First-principles data

When Ag4TeO5 (No. 2) (in the Na4TeO5 lattice) is calculated with GGA-PBEsol (remark: doubtful: the result may have an error that comes from the set-up or the analysis), the mean distance from the Ag site to its first shell of neighbours is 2.457 Å. When Li4NbAg3O8 (C2/m) is calculated with GGA-PBEsol, the mean distance from the Ag site to its first shell of neighbours is 2.152 Å.